Computed values

DFT (r2SCAN) predicts that IrO2F [Cc] has an interband ε2 (3 eV) of 5.3 and an interband ε2 (5 eV) of 4.1. r2SCAN+rVV10 gives FrRb2Ag3P2 [R-3m] a formation energy of -0.4 eV per atom.